At the MACE-MPA-0+D3(BJ) (machine-learned potential) level, P4SeO7 [P-1] shows a ΔH_f of -1.71 eV atom⁻¹.
At the DFT-r2SCAN level, Mg2SnS4 (magnesium tin sulfide) [I-42m] (remark: doubtful) shows a harmonic mean of the directional hole effective masses of 0.803 mₑ.